- α-cristobalite germanium dioxide in P41212, No. 92: HSE03 calculated band gap 4.66 eV [observed: GeO2 (amorphous): optical gap = 5.6 eV (absorption edge, fused glass)]
- InGaSe2 in Cm, sheet, 2 layers: PBE+D3(BJ) calculated band gap 1.20 eV